First-principles data

With transition-state theory on rev-vdW-DF2//r2SCAN+rVV10 (no better than guessing on published processes), we obtain for the initial uptake of HfCl4 after the inhibitor aniline (100 Pa; a full layer wherever it stays) on bare molybdenum(110) versus amorphous SiO2, OH coverage 4.1 nm⁻² (precursor at 10 Pa) (remark: this method missed its lab check on sticking probabilities; first steps on ideal surfaces, not a film's selectivity; one patch of a glass that a learned potential made; the limits are for a further step that takes 1 s or no time; the slab has a lower form; this approach missed its lab check on selectivity; uptake on Mo(110) may be too high) a lower bound on the base-10 logarithm of the uptake rate on Mo(110) relative to SiO2 at 150 °C of -14.5, a lower bound on the base-10 logarithm of the uptake rate on Mo(110) relative to SiO2 at 250 °C of -14.7, a lower bound on the base-10 logarithm of the uptake rate on Mo(110) relative to SiO2 at 350 °C of -14.4, an upper limit of log10 of the uptake rate on Mo(110) over that on SiO2 at 150 °C of -11.0, an upper limit of log10 of the uptake rate on Mo(110) over that on SiO2 at 250 °C of -9.3 and an upper limit of log10 of the uptake rate on Mo(110) over that on SiO2 at 350 °C of -7.8.